First-principles data

- KAgMg2F6 (#121): DFT-r2SCAN magnetization M 0.00 μB per atom